harmonic transition-state theory on r2SCAN+rVV10//rev-vdW-DF2 run on C2H2 decomposition (C2H2* → 2 CH*) on Al/Co-terminated CoAl(110) predosed with 4.4 CO per nm², slab cell with a surface area of 0.91 nm² (remark: the same calculation in rev-vdW-DF2 missed its lab check on clean surfaces' barriers; the slab's lower magnetic state isn't used) finished: log10(k_rev/s⁻¹) at 300 °C, per site at unit coverages = 2.3
PBEsol on rescaled r2SCAN geometries run on CoSi (P213, #198), free-standing 0.76 nm thick (111) film, 12 atomic layers, inequivalent faces, top face Co-terminated and cut 0.71 Å above the next Si layer, ordered N overlayer of 3 atoms/nm² on the top face, T = 300 K, transport along [1-21] (remark: not checked against measurements; functionals differ widely on its moments) finished: Sharvin conductance per unit width = 2.63 G₀/nm, area-specific ballistic conductance G_bal/A = 0.268 ×10¹⁵ S/m², ballistic G/A as a fraction of the bulk value = 3.49, conductivity ratio σ/σ_bulk assuming equal, constant relaxation times = 2.46, relative contribution of the majority spin channel to the total ballistic conductance = 60 %, G_bal/G_bal,clean along the same crystal direction = 0.943